Calculated properties

Compound, System, Theory, Remark, ¹⁷O NMR quadrupolar coupling parameter C_Q [MHz], Quadrupolar asymmetry
a-InGaZnO4 obtained at a quenching rate of 3 K ps⁻¹, "O atom (bonded to 2 In and 1 Ga; 3.89 Å from the defect) at interstitial H (charge +1; as a hydroxyl; nearest metals Zn at 2.4 Å, In at 2.6 Å, In at 2.7 Å, In at 2.8 Å and In at 2.8 Å)", DFT-r2SCAN, such values missed their lab check; a learned potential made the glass, 5.63, 0.04